Simulation summary

| Crystal | System | Theory | Remark | Result |
|---|---|---|---|---|
| methylated amorphous SiO2 with 2.8 × 10¹⁴ Si-CH3/cm² and 1.4 × 10¹⁴ OH/cm² (SiOCH model) | reaction C4H10O3P* + H2O → BuPO3H2 + OH* at a full inhibitor layer of butylphosphonic acid (bound by BuPO3H2 + OH* → PC4H10O3* + H2O; 0.7 per nm²), 1.45 nm² supercell, gas pressure 10 Pa | transition-state theory on rev-vdW-DF2//r2SCAN+rVV10 | r2SCAN+rVV10 missed its lab check on layers' densities and losses; one patch of a glass that a learned potential made; the products lie above the transition state; the saddle covers only an earlier part of the step; the slab may have a lower form | activation energy of the reaction from the adsorbed state, from the local Arrhenius slope at 250 °C 0.62 eV; log10[k(250 °C)/s⁻¹] for the adsorbed precursor state reacting 6.0; log10 of the probability of reaction per gas-surface collision at 250 °C -5.6 |
| bare W(110) slab | reaction MoCp2H2 → C10H11Mo* + H* (by C-H scission; MoCp2H2 = bis(cyclopentadienyl)dihydridomolybdenum) at a full inhibitor layer of acetylacetone (enol) (bound by Hacac → C5H7O2* + ½ H2; 2.7 per nm²), 1.48 nm² supercell, gas pressure 10 Pa | transition-state theory on r2SCAN+rVV10 | not checked against measurements; the inhibitors move aside, over an unknown barrier; with estimated vibrations | activation energy of the reaction from the adsorbed state, from the local Arrhenius slope at 250 °C 2.37 eV; log₁₀ of the Arrhenius prefactor for the surface reaction starting from the adsorbed state, in s⁻¹, at 250 °C 12.0; log10[k(250 °C)/s⁻¹] for the adsorbed precursor state reacting -10.8; log k_b (base 10, backward reaction, s⁻¹) at 250 °C 5.9; log10 of the probability of reaction per gas-surface collision at 250 °C -23.4 |
| bare Pt(111) | reaction MoCp2H2 → MoH2(C5H5)* + C5H5* (MoCp2H2 = bis(cyclopentadienyl)dihydridomolybdenum), 1.07 nm² cell, gas at 10 Pa | transition-state theory on rev-vdW-DF2//r2SCAN+rVV10 | this method missed its lab check on sticking probabilities; a higher saddle may lie on the way; its electronic state is in doubt; the adsorbed molecule has a nearly broken bond; the path was followed in a higher electronic state | activation energy of the reaction from the adsorbed state, from the local Arrhenius slope at 250 °C 0.37 eV; log10[k(250 °C)/s⁻¹] for the adsorbed precursor state reacting 10.2 |
| bare Ru(0001) | reaction Ru(PhEt)(Et-chd) → Ru(PhEt)* + Et-chd* (Ru(PhEt)(Et-chd) = (1-ethyl-1,4-cyclohexadiene)(ethylbenzene)ruthenium), 1.01 nm² cell, gas at 10 Pa | transition-state theory on rev-vdW-DF2//r2SCAN+rVV10 | this method missed its lab check on sticking probabilities; a higher saddle may lie on the way; crowded by its periodic images; the adsorbed molecule has a nearly broken bond | activation energy of the reaction from the adsorbed state, from the local Arrhenius slope at 250 °C 1.24 eV; log10[k(250 °C)/s⁻¹] for the adsorbed precursor state reacting 2.5 |
| a-Si3N4 surface bearing 4.3 NH2 groups and 4.3 NH groups per nm² | reaction N-H* + SnCl4 → N-SnCl3* + HCl, 1.16 nm² supercell, gas pressure 10 Pa | transition-state theory on r2SCAN+rVV10 | this method missed its lab check on sticking probabilities; its edge-sharing tetrahedra may be unusually reactive; one patch of a glass that a learned potential made; the saddle may be that of another motion; the slab has a lower form | activation energy of the reaction from the adsorbed state, from the local Arrhenius slope at 250 °C 0.67 eV; log₁₀ of the Arrhenius prefactor for the surface reaction starting from the adsorbed state, in s⁻¹, at 250 °C 13.5; log10[k(250 °C)/s⁻¹] for the adsorbed precursor state reacting 7.0; log k_b (base 10, backward reaction, s⁻¹) at 250 °C 12.7; log10 of the probability of reaction per gas-surface collision at 250 °C 0.0 |
| amorphous HfO2 with 6.7 OH per nm² | reaction C4H9S* + H2 → BuSH + H* at a full inhibitor layer of butanethiol (bound by BuSH + OH* → C4H9S* + H2O; 3.3 per nm²), 1.19 nm² cell, gas at 10 Pa | transition-state theory on optB88-vdW//r2SCAN+rVV10 | r2SCAN+rVV10 missed its lab check on layers' densities and losses; one patch of a glass that a learned potential made | activation energy of the reaction from the adsorbed state, from the local Arrhenius slope at 250 °C 1.85 eV; log10[k(250 °C)/s⁻¹] for the adsorbed precursor state reacting -7.2; log k_b (base 10, backward reaction, s⁻¹) at 250 °C 11.7; log10 k_des (k_des in s⁻¹) for the gaseous product at 250 °C 12.2; log10 of the probability of reaction per gas-surface collision at 250 °C -20.6 |
| clean (100) surface of TiN | reaction HfCl4 → HfCl3* + Cl* at a full inhibitor layer of bis(dimethylamino)dimethylsilane (bound by SiMe2(NMe2)2 → SiC4H12N* + C2H6N*; 1.1 per nm²), 1.78 nm² supercell, gas pressure 10 Pa | transition-state theory on rev-vdW-DF2//r2SCAN+rVV10 | not checked against measurements; its electronic state is in doubt; with estimated vibrations | activation energy of the reaction from the adsorbed state, from the local Arrhenius slope at 250 °C 0.69 eV; log10[k(250 °C)/s⁻¹] for the adsorbed precursor state reacting 6.4; log10 of the forward rate per site in s⁻¹ at 250 °C, ignoring the reverse reaction 4.1 |
| bare Mo(110) slab | reaction MoO2(acac)2 → C10H13MoO6* + H* (by C-H scission; MoO2(acac)2 = bis(acetylacetonato)dioxomolybdenum) at a full inhibitor layer of bis(dimethylamino)dimethylsilane (bound by SiMe2(NMe2)2 → SiC6H17N2* + ½ H2; 2.0 per nm²), 1.54 nm² supercell, gas pressure 10 Pa | transition-state theory on r2SCAN+rVV10 | not checked against measurements; the adsorbed precursor is ionized, so this holds only at about one per cell; the inhibitors move aside, over an unknown barrier; with estimated vibrations | activation energy of the reaction from the adsorbed state, from the local Arrhenius slope at 250 °C 0.81 eV; log₁₀ of the Arrhenius prefactor for the surface reaction starting from the adsorbed state, in s⁻¹, at 250 °C 9.4; log10[k(250 °C)/s⁻¹] for the adsorbed precursor state reacting 1.6 |
| amorphous Al2O3 with 7.2 OH per nm² | reaction [C5H7O2]* + Ru(EtCp)2 → EtCp* + [C5H7O2]Ru(EtCp)* (Ru(EtCp)2 = bis(ethylcyclopentadienyl)ruthenium) at a full inhibitor layer of acetylacetone (enol) (bound by Hacac + OH* → C5H7O2* + H2O; 3.6 per nm²), 1.11 nm² cell, gas at 10 Pa | transition-state theory on rev-vdW-DF2//r2SCAN+rVV10 | not checked against measurements; a surface atom is drawn up, over an unknown barrier; crowded by its periodic images; from a constrained structure, not a true saddle; one patch of a glass that a learned potential made; the slab has a lower form; with estimated vibrations | activation energy of the reaction from the adsorbed state, from the local Arrhenius slope at 250 °C 4.08 eV; log10[k(250 °C)/s⁻¹] for the adsorbed precursor state reacting -27.4 |
| bare Cu(111) | reaction Hf(NO3)4 → HfN4O12* (with its ring open) at a full inhibitor layer of acetic acid (bound by AcOH → C2H3O2* + ½ H2; 6.7 per nm²), less one molecule per cell,, 1.48 nm² cell, gas at 10 Pa | transition-state theory on optB88-vdW//r2SCAN+rVV10 | not checked against measurements; the inhibitors move aside, over an unknown barrier; the top may be a constrained point on the way into the layer; with estimated vibrations | activation energy of the reaction from the adsorbed state, from the local Arrhenius slope at 250 °C 0.53 eV; log10[k(250 °C)/s⁻¹] for the adsorbed precursor state reacting 7.9; log k_b (base 10, backward reaction, s⁻¹) at 250 °C -0.1; log10 of the probability of reaction per gas-surface collision at 250 °C -2.0 |
| a-WO3 surface (4.1 OH nm⁻²) representing the native oxide of tungsten | reaction OH* + EtOH → OEt* + H2O (EtOH = ethanol), 1.46 nm² supercell, gas pressure 10 Pa | transition-state theory on r2SCAN+rVV10 | this method missed its lab check on sticking probabilities; one patch of a glass that a learned potential made | activation energy of the reaction from the adsorbed state, from the local Arrhenius slope at 250 °C 1.33 eV; log₁₀ of the Arrhenius prefactor for the surface reaction starting from the adsorbed state, in s⁻¹, at 250 °C 13.1; log10[k(250 °C)/s⁻¹] for the adsorbed precursor state reacting 0.2; log k_b (base 10, backward reaction, s⁻¹) at 250 °C 9.0; log10 of the probability of reaction per gas-surface collision at 250 °C -9.0 |
| Cl-covered Si0.5Ge0.5(100)-(2×1) in which both atoms of every dimer carry one Cl each | reaction Cl* + GeH4 → H* + GeH3Cl, 1.22 nm² supercell, gas pressure 10 Pa | transition-state theory on optB88-vdW//r2SCAN+rVV10 | r2SCAN+rVV10 missed its lab check on sticking probabilities; one random arrangement of the alloy | activation energy of the reaction from the adsorbed state, from the local Arrhenius slope at 250 °C 1.24 eV; log10[k(250 °C)/s⁻¹] for the adsorbed precursor state reacting -1.0; log k_b (base 10, backward reaction, s⁻¹) at 250 °C 3.0; log10 of the probability of reaction per gas-surface collision at 250 °C -13.5 |